First-principles data

Task: estimate the vdW-DF-C09 result for the (100) InNi3 surface (I4/mmm) (7.5 Å film).
Answer: DOS within ~0.2 eV of E_F 1.422 states/eV per atom

Task: estimate the DFT (PBEsol) result for the (110) HfMgNiZn surface (F-43m) (11.1 Å film).
Answer: DOS within ~0.2 eV of E_F 0.608 states/eV per atom

Q: What does r2SCAN+D3(BJ)+SOC give for the (100) surface of Ba3Sr (C2/m) (12.2 Å film)?
A: The DOS within ~0.2 eV of E_F is 1.527 states/eV per atom.

Q: What does rev-vdW-DF2 give for a slab model of the (110) surface of IrRhSnZn (about 9 Å thick)?
A: The DOS within ~0.2 eV of E_F is 0.566 states/eV per atom.

Q: What does OFR2 give for MgTi2Zr3 (P4/mmm)?
A: The DOS within ~0.2 eV of E_F is 1.091 states/eV per atom.

Task: estimate the HSE12s result for CaS2Y (P4/mmm).
Answer: DOS within ~0.2 eV of E_F 0.232 states/eV per atom and average electron speed at the Fermi level 9.851 10⁵ m/s

Task: estimate the v2-sregTM result for PtGaGe (F-43m).
Answer: DOS within ~0.2 eV of E_F 0.329 states/eV per atom and average electron speed at the Fermi level 9.299 10⁵ m/s

Task: estimate the HISS result for the (100) surface of Zr2TaGe2 (P4/mbm) (10.4 Å film).
Answer: DOS within ~0.2 eV of E_F 0.527 states/eV per atom

Q: What does hybrid DFT (HSE06) give for the (11-20) AgAuPt2Sc4 surface (R-3m) (7.0 Å film)?
A: The DOS within ~0.2 eV of E_F is 0.483 states/eV per atom.

Q: What does r2SCAN+D3(BJ) give for a 2D slab of TaTe8Zr3 (R-3m) (2 layers) (remark: doubtful)?
A: The DOS within ~0.2 eV of E_F is 0.370 states/eV per atom.

Q: What does DFT (r2SCAN) give for the (100) AsTiZr surface (I4/mmm) (3.7 Å film)?
A: The DOS within ~0.2 eV of E_F is 1.414 states/eV per atom.

Q: What does hybrid DFT (HSE06) give for the (11-20) surface of Hf3NbN4 (R-3m) (4.7 Å film)?
A: The DOS within ~0.2 eV of E_F is 0.608 states/eV per atom.